Computed values

Crystal	Symmetry	System	Method	Remark	Result
a-In-Ga-O (cation ratio In:Ga = 1:1)	-	O atom (neighbours Ga at 1.89 Å (which has 5 O), Ga at 2.00 Å (5 O), In at 2.18 Å (7 O), In at 2.29 Å (6 O)), no defects, quench #8	r²SCAN ΔSCF	not checked against measurements; a learned potential made the glass	O 1s chemical shift in binding energy, referenced to the average of all O sites in the defect-free film -0.12 eV
a-HfO<sub>2</sub> on a-InGa<sub>3</sub>Zn<sub>2</sub>O<sub>8</sub>	-	O atom (bonded to 1 Zn at 2.08 Å, 1 Hf at 2.15 Å and 1 In at 2.20 Å; 4.5 Å from the defect's centre; 1.9 Å into the amorphous InGa3Zn2O8 from the interface) at an O vacancy (charge +2; 2.0 Å into the amorphous HfO2 from the interface) in a stack	PBEsol ΔSCF on HSE06 geometries	atoms' shifts narrowly missed their lab check; one small model of the interface	oxygen 1s binding energy minus its average over the interior of the amorphous InGa<sub>3</sub>Zn<sub>2</sub>O<sub>8</sub> lacking the defect -0.16 eV; initial-state contribution to the O 1s core-level shift relative to the mean line position inside defect-free amorphous InGa<sub>3</sub>Zn<sub>2</sub>O<sub>8</sub> 0.23 eV; core-hole relaxation contribution to the O 1s chemical shift vs. the defect-free a-InGa<sub>3</sub>Zn<sub>2</sub>O<sub>8</sub> interior average -0.39 eV
a-Ga-Zn-O (cation ratio Ga:Zn = 5:1)	-	O atom (of a hydroxyl; neighbours Ga at 1.82 Å (which has 4 O), Ga at 1.85 Å (4 O); H at 1.089 Å; 1.09 Å from the defect) at an O vacancy with two H 2.7 and 4.2 Å away (charge +2; as one H on metal and a hydroxyl; the missing O was bonded to 3 Ga; the metals nearest to the vacant site are Ga at 2.0 Å, Ga at 2.1 Å, Ga at 2.4 Å, Ga at 2.8 Å and Ga at 3.4 Å)	HSE06 ΔSCF on r²SCAN geometries	a learned potential made the glass; without the cell's charged background, about 0.2 eV higher per unit of positive charge	O 1s chemical shift in binding energy, referenced to the average of all O sites in the defect-free film 0.94 eV
alpha-quartz SiO2	P3221	Hf on Si's site next to interstitial K, charge +1, atom: O with 1 Si at 1.62 Å, 1 Hf at 1.97 Å and 1 K at 2.58 Å, 2.0 Å from the defect	r²SCAN ΔSCF	such values missed their lab check	E<sub>B</sub>(O 1s) − E<sub>B</sub>(O 1s, perfect crystal) 0.07 eV; initial-state O 1s binding-energy shift with respect to the pristine crystal 0.64 eV; ΔE<sub>B</sub>(O 1s) due to final-state effects (vs. the pristine host) -0.57 eV
nitrided SiO<sub>2</sub> film on a 4H-SiC(11-20) substrate	-	O atom (bonded to 2 Si at 1.64 Å with an angle of 123°; 5.8 Å from the defect's centre; 3.8 Å into the amorphous SiO2 from the other interface) at interstitial H (charge +1; 3.1 Å into the amorphous SiO2 from the interface) in a stack	r²SCAN ΔSCF on HSE06 geometries	atoms' shifts narrowly missed their lab check; one small model of the interface	oxygen 1s binding energy minus its average over the interior of the amorphous SiO<sub>2</sub> lacking the defect 0.58 eV
HZO (HfZrO<sub>4</sub>)	Pc, monoclinic	Si–Ta complex (Si<sub>Hf</sub>–Ta<sub>Hf</sub>), polar orthorhombic phase, Hf and Zr in alternate (001) planes, charge -1, atom: O with 1 Ta at 1.93 Å, 2 Zr at 2.12 to 2.22 Å and 1 O at 2.44 Å, 1.9 Å from the defect	PBEsol ΔSCF on r²SCAN geometries	such values missed their lab check	O 1s core-level shift relative to the same site in the perfect crystal -0.61 eV; O 1s core-level shift with respect to the site-averaged pristine bulk value -0.38 eV
a-Ga-Zn-O (cation ratio Ga:Zn = 1:5)	-	O atom (neighbours Zn at 1.87 Å (which has 4 O), Zn at 1.91 Å (4 O), Zn at 2.01 Å (4 O), Zn at 2.02 Å (4 O)), no defects, quench #6	LAK ΔSCF on r²SCAN geometries	not checked against measurements; a learned potential made the glass	O 1s chemical shift in binding energy, referenced to the average of all O sites in the defect-free film 0.14 eV
a-In-Zn-O (cation ratio In:Zn = 5:1)	-	O atom (neighbours In at 2.22 Å (which has 6 O), In at 2.22 Å (5 O), In at 2.25 Å (6 O), In at 2.29 Å (5 O); 2.43 Å from the defect) at an O vacancy (charge +2; the missing O was bonded to 3 In; nearest metals In at 2.3 Å, In at 2.4 Å, In at 2.4 Å, In at 3.2 Å and In at 3.5 Å)	LAK ΔSCF on r²SCAN geometries	not checked against measurements; a learned potential made the glass; without the cell's charged background, about 0.2 eV higher per unit of positive charge	O 1s chemical shift in binding energy, referenced to the average of all O sites in the defect-free film 0.34 eV
a-ZrO<sub>2</sub> on a-Al<sub>2</sub>O<sub>3</sub>	-	O atom (bonded to 3 Zr at 1.99 to 2.24 Å; 2.4 Å from the defect's centre; 0.7 Å into the amorphous ZrO2 from the interface) at an O vacancy (charge -1; spin moment 1 μB; 1.9 Å into the amorphous ZrO2 from the interface) in a stack	r²SCAN ΔSCF on HSE06 geometries	atoms' shifts narrowly missed their lab check; one small model of the interface; the mean of any spin-split line	O 1s chemical shift relative to the same atom in the absence of the defect -0.10 eV
hexagonal lanthanum oxide	P-3m1, trigonal	Ge–H complex (Ge<sub>La</sub>–H<sub>i</sub>), charge +2, atom: O with 5 La at 2.40 to 2.81 Å, 3.6 Å from the defect	PBEsol ΔSCF on r²SCAN geometries	such values missed their lab check	O 1s core-level shift relative to the same site in the perfect crystal -0.07 eV; O 1s core-level shift with respect to the site-averaged pristine bulk value -0.33 eV
OH-terminated m-HfO<sub>2</sub>(-111) (terminal OH: 2.3 nm⁻², bridging OH: 2.3 nm⁻²)	-	O atom (bonded to C, and to 2 Hf of the surface) of intact adsorbed Cr(CO)6, coverage = 0.76/nm2	HSE06 ΔSCF on r²SCAN+rVV10 geometries	not checked against measurements; a bond of the surface opens; less sure, as electrons probably drifted into a level that the hole pulls down	O 1s BE shift (reference: O attached to C in Cr(CO)<sub>6</sub> vapor) -3.15 eV
α-alumina	R-3c, rhombohedral	Ge–Zn complex (Ge<sub>Al</sub>–Zn<sub>Al</sub>), charge 0, atom: O with 2 Al at 1.84 to 1.86 Å, 1 Ge at 1.91 Å and 1 Zn at 2.26 Å, 1.9 Å from the defect	r²SCAN ΔSCF	such values missed their lab check	E<sub>B</sub>(O 1s) − E<sub>B</sub>(O 1s, perfect crystal) -0.16 eV; initial-state O 1s binding-energy shift with respect to the pristine crystal 0.16 eV; ΔE<sub>B</sub>(O 1s) due to final-state effects (vs. the pristine host) -0.32 eV
a-In-Zn-O (cation ratio In:Zn = 1:2)	-	O atom (neighbours Zn at 1.96 Å (which has 4 O), In at 2.15 Å (5 O), In at 2.15 Å (4 O), Zn at 2.21 Å (5 O); 2.2 Å from the defect) at an O vacancy (charge +2; the missing O was bonded to 1 In and 3 Zn; nearest metals Zn at 2.0 Å, Zn at 2.1 Å, Zn at 2.5 Å, In at 2.8 Å and In at 2.9 Å)	HSE06 ΔSCF on r²SCAN geometries	not checked against measurements; a learned potential made the glass; includes a lasting rearrangement of the glass; without the cell's charged background, about 0.2 eV higher per unit of positive charge	O 1s chemical shift in binding energy, referenced to the average of all O sites in the defect-free film 0.43 eV
Si0.5Ge0.5(100), with OH on each dimer's Si and H on its Ge, on alternate sides of the row	-	O atom (in O3Ru; bonded to Ru) of reacted RuO4 (split into O2Ru (on Ge and Si), O (on Si) and O (on Ge and Si)), coverage 0.82 per nm²	PBEsol ΔSCF on r²SCAN+rVV10 geometries	not checked against measurements; one random arrangement of the alloy; other products may be lower; less sure, as electrons probably drifted into a level that the hole pulls down	O 1s BE shift (reference: O attached to Ru in RuO<sub>4</sub> vapor) -4.54 eV
bixbyite yttrium oxide	-	Cu replacing Y (Cu<sub>Y</sub>), charge -2, on the Y site with 6 O at 2.25 to 2.33 Å, atom: O with 1 Cu at 1.90 Å and 3 Y at 2.24 to 2.33 Å, 1.9 Å from the defect	r²SCAN ΔSCF	such values missed their lab check	E<sub>B</sub>(O 1s) − E<sub>B</sub>(O 1s, perfect crystal) -0.38 eV; initial-state O 1s binding-energy shift with respect to the pristine crystal -0.30 eV; ΔE<sub>B</sub>(O 1s) due to final-state effects (vs. the pristine host) -0.08 eV
monoclinic ZrO2	P21/c	Ti on Zr's site next to a vacancy of O, charge +2, on the O site with 3 Zr at 2.05 to 2.16 Å, atom: O with 1 Ti at 1.91 Å and 3 Zr at 2.17 to 2.33 Å, 1.9 Å from the defect	r²SCAN ΔSCF	such values missed their lab check	O 1s core-level shift relative to the same site in the perfect crystal 0.65 eV; O 1s core-level shift with respect to the site-averaged pristine bulk value 0.87 eV; initial-state contribution to the O 1s core-level shift relative to the same site in the perfect crystal 0.78 eV; final-state contribution to the O 1s core-level shift relative to the same site in the perfect crystal -0.13 eV
Mo(110)/monoclinic HfO<sub>2</sub>(010)/Mo(110) stack	-	O atom (bonded to 2 Hf at 2.08 to 2.10 Å and 2 Mo at 2.15 to 2.23 Å; 2.9 Å from the defect's centre; 1.8 Å into the monoclinic HfO2(010) from the electrode's outer plane) at N on O's site (1.4 Å outside the electrode's outer plane) in a stack	PBEsol ΔSCF on r²SCAN geometries	atoms' shifts narrowly missed their lab check; one small model of the interface; the shift's zero is unsure by a few tenths of an eV	ΔBE(O 1s) vs. the defect-free m-HfO<sub>2</sub>(010) mean at 3–5.5 Å from the metal -0.14 eV; initial-state O 1s binding-energy shift with respect to the mean peak position 3–5.5 Å from the metal in monoclinic HfO<sub>2</sub>(010) without the defect 0.48 eV; O 1s core-level shift due to final-state effects, taking as reference the mean line 3 to 5.5 Å from the metal in the defect-free monoclinic HfO<sub>2</sub>(010) film -0.62 eV
HfO2 on Si(001)	-	O atom (bonded to 3 Hf at 1.96 to 2.20 Å; 4.5 Å from the defect's centre; 2.2 Å into the amorphous HfO2 from the interface) at an O vacancy (charge 0; 2.7 Å into the amorphous HfO2 from the interface) in a stack	r²SCAN ΔSCF on HSE06 geometries	atoms' shifts narrowly missed their lab check; one small model of the interface	oxygen 1s binding energy minus its average over the interior of the amorphous HfO<sub>2</sub> lacking the defect -0.24 eV
model 2 of the SiO<sub>2</sub>/Si(111) interface	-	O atom (bonded to 2 Si at 1.61 to 1.66 Å with an angle of 140°; 3.8 Å from the defect's centre; at the interface) at a Si dangling bond (backed by three Si, a centre of the Pb family) (charge 0; spin moment 1 μB; 1.6 Å into the Si from the interface) in a stack	r²SCAN ΔSCF on HSE06 geometries	atoms' shifts narrowly missed their lab check; one small model of the interface; the mean of any spin-split line	oxygen 1s binding energy minus its average over the interior of the amorphous SiO<sub>2</sub> lacking the defect -1.02 eV
amorphous HfO2 between Ti3AlC(001) electrodes	-	O atom (bonded to 1 Ti at 1.95 Å and 3 Hf at 2.03 to 2.70 Å; 2.8 Å from the defect's centre; 1.9 Å into the amorphous HfO2 from the electrode's outer plane) at interstitial N (0.3 Å outside the electrode's outer plane) in a stack	LAK ΔSCF on r²SCAN geometries	atoms' shifts narrowly missed their lab check; one small model of the interface; the stack's own moments are left out; the shift's zero is unsure by a few tenths of an eV	O 1s XPS chemical shift from the mean binding energy 3–5.5 Å from the metal electrode in defect-free amorphous HfO<sub>2</sub> -0.25 eV
SiO2 on the polar faces of Al0.25Ga0.75N	-	O atom (bonded to 1 Si at 1.60 Å and 1 Ga at 1.81 Å with an angle of 120°; 3.1 Å from the defect's centre; 0.9 Å into the amorphous SiO2 from the interface at the metal face (0001) of Al0.25Ga0.75N) at a Ga dangling bond (backed by three N) (charge 0; spin moment 1 μB; 0.5 Å into the Al0.25Ga0.75N from the interface at the metal face (0001) of Al0.25Ga0.75N) in a stack	HSE06 ΔSCF	atoms' shifts narrowly missed their lab check; one small model of the interface; the mean of any spin-split line	oxygen 1s binding energy minus its average over the interior of the amorphous SiO<sub>2</sub> lacking the defect -1.64 eV
SiO<sub>2</sub>/Si<sub>0.5</sub>Ge<sub>0.5</sub>(001) stack with the Si<sub>0.5</sub>Ge<sub>0.5</sub> coherently strained to silicon	-	O atom (bonded to 2 Si at 1.64 to 1.66 Å with an angle of 161°; 2.6 Å from the defect's centre; 2.9 Å into the amorphous SiO2 from the interface) at an O vacancy (charge 0; 2.2 Å into the amorphous SiO2 from the interface) in a stack	PBEsol ΔSCF on HSE06 geometries	atoms' shifts narrowly missed their lab check; one small model of the interface; the alloy is an ordered stand-in	oxygen 1s binding energy minus its average over the interior of the amorphous SiO<sub>2</sub> lacking the defect -0.24 eV; initial-state contribution to the O 1s core-level shift relative to the mean line position inside defect-free amorphous SiO<sub>2</sub> 0.23 eV; core-hole relaxation contribution to the O 1s chemical shift vs. the defect-free a-SiO<sub>2</sub> interior average -0.47 eV
clean (110) surface of InAs	-	O atom (in OH; bonded to H, and to In of the surface) of the adsorbed product of the step H2O → OH* + H* (H2O dissociates at a bond to H), coverage = 0.64/nm2	PBEsol ΔSCF on r²SCAN+rVV10 geometries	not checked against measurements; the product may have lower forms	shift in O 1s core ionisation energy relative to oxygen attached to 2 H in H<sub>2</sub>O gas -5.36 eV
clean (10-10) surface of GaN	-	O atom (bonded to H and C, and to Ga of the surface) of intact adsorbed MeOH, coverage = 1.01/nm2	HSE06 ΔSCF on r²SCAN+rVV10 geometries	not checked against measurements; at best metastable, as a reacted form is lower	shift in oxygen 1s binding energy from that of oxygen bonded to hydrogen and carbon in methanol vapour 0.38 eV
amorphous In-Ga-Zn-O (In:Ga:Zn = 3:1:1)	-	O atom (of a hydroxyl; neighbours Zn at 1.91 Å (which has 5 O), In at 2.15 Å (6 O), In at 2.59 Å (6 O); H at 0.999 Å; 1.0 Å from the defect) at interstitial H (charge -1; as a hydroxyl; nearest metals Zn at 2.3 Å, In at 2.4 Å, In at 2.5 Å, In at 3.0 Å and In at 3.2 Å)	r²SCAN ΔSCF	a learned potential made the glass; it may ionize in a larger cell; metals trap two of the electrons, and in HSE06 such forms are almost never as stable as charge +1; without the cell's charged background, about 0.2 eV higher per unit of positive charge	O 1s chemical shift in binding energy, referenced to the average of all O sites in the defect-free film 0.77 eV
a-Al<sub>2</sub>O<sub>3</sub> on a-In<sub>3</sub>GaZn<sub>2</sub>O<sub>8</sub>	-	O atom (bonded to 3 Al at 1.74 to 1.84 Å; 2.9 Å from the defect's centre; 1.6 Å into the amorphous Al2O3 from the interface) at an O vacancy with added 2 F (charge 0; 0.7 Å into the amorphous In3GaZn2O8 from the interface) in a stack	HSE06 ΔSCF	atoms' shifts narrowly missed their lab check; one small model of the interface	oxygen 1s binding energy minus its average over the interior of the amorphous Al<sub>2</sub>O<sub>3</sub> lacking the defect 0.10 eV
a-Al<sub>2</sub>O<sub>3</sub> on a-InGa<sub>3</sub>Zn<sub>2</sub>O<sub>8</sub>	-	O atom (bonded to 2 Al at 1.78 to 1.94 Å, 1 Zn at 1.99 Å and 1 Ga at 2.29 Å; 0.5 Å into the amorphous Al2O3 from the interface) in a stack	PBEsol ΔSCF on HSE06 geometries	atoms' shifts narrowly missed their lab check; one small model of the interface	O 1s chemical shift from the average binding energy in the bulk-like region of the amorphous Al<sub>2</sub>O<sub>3</sub> 0.09 eV; O 1s BE shift due to initial-state effects, relative to the average BE inside the a-Al<sub>2</sub>O<sub>3</sub> layer 0.73 eV; final-state (relaxation) component of the O 1s chemical shift referenced to the mean peak position inside the amorphous Al<sub>2</sub>O<sub>3</sub> -0.64 eV
bilayer model 2 of a-SiO<sub>2</sub> on top of a-InGaZnO<sub>4</sub>	-	O atom (bonded to 1 H at 0.98 Å, 1 In at 2.06 Å and 1 Ga at 2.12 Å; bonded to the added H; 1.6 Å into the amorphous InGaZnO4 from the interface) at a Ga vacancy with added H (charge +2; spin moment 2 μB; 2.2 Å into the amorphous InGaZnO4 from the interface) in a stack	r²SCAN ΔSCF on HSE06 geometries	atoms' shifts narrowly missed their lab check; one small model of the interface; the mean of any spin-split line; includes a wider rearrangement of the stack; atoms move off their sites	oxygen 1s binding energy minus its average over the interior of the amorphous InGaZnO<sub>4</sub> lacking the defect 2.19 eV
clean (110) surface of GaAs	-	O atom (bonded to C, and to Ga of the surface) of intact adsorbed HCOOH, coverage = 0.74/nm2	PBEsol ΔSCF on r²SCAN+rVV10 geometries	not checked against measurements; less sure, as electrons probably drifted into a level that the hole pulls down	O 1s BE shift (reference: O attached to C in HCOOH vapor) -1.11 eV
a-Al<sub>2</sub>O<sub>3</sub> on a-InGaZn<sub>4</sub>O<sub>7</sub>	-	O atom (bonded to 1 Al at 1.81 Å, 1 Ga at 1.92 Å and 2 Zn at 1.96 to 2.26 Å; 2.8 Å from the defect's centre; 0.3 Å into the amorphous Al2O3 from the interface) at an O vacancy with added N (charge -1; 0.9 Å into the amorphous InGaZn4O7 from the interface) in a stack	PBEsol ΔSCF on HSE06 geometries	atoms' shifts narrowly missed their lab check; one small model of the interface	oxygen 1s binding energy minus its average over the interior of the amorphous Al<sub>2</sub>O<sub>3</sub> lacking the defect -0.48 eV; initial-state contribution to the O 1s core-level shift relative to the mean line position inside defect-free amorphous Al<sub>2</sub>O<sub>3</sub> 0.25 eV; core-hole relaxation contribution to the O 1s chemical shift vs. the defect-free a-Al<sub>2</sub>O<sub>3</sub> interior average -0.73 eV
a-In-Zn-O (cation ratio In:Zn = 2:1)	-	O atom (of a hydroxyl; neighbours Zn at 2.00 Å (which has 4 O), Zn at 2.08 Å (5 O), In at 2.30 Å (6 O); H at 0.976 Å; 0.98 Å from the defect) at interstitial H (charge -1; as a hydroxyl; nearest metals Zn at 2.4 Å, Zn at 2.5 Å, In at 2.7 Å, In at 2.8 Å and In at 3.0 Å)	LAK ΔSCF on r²SCAN geometries	a learned potential made the glass; metals trap two of the electrons, and in HSE06 such forms are almost never as stable as charge +1; includes a lasting rearrangement of the glass; without the cell's charged background, about 0.2 eV higher per unit of positive charge	O 1s chemical shift in binding energy, referenced to the average of all O sites in the defect-free film 1.29 eV
clean (10-10) surface of AlN	-	O atom (in C12H10Co2O6; bonded to C; 4.1 Å above the adsorbate-free surface's top heavy atom) of reacted dicobalt hexacarbonyl tert-butylacetylene (rearranged), coverage = 0.59/nm2	PBEsol ΔSCF on r²SCAN+rVV10 geometries	not checked against measurements; other products may be lower; less sure, as electrons probably drifted into a level that the hole pulls down	core-level O 1s binding-energy shift (relative to O bonded to C in gaseous CCTBA) -0.75 eV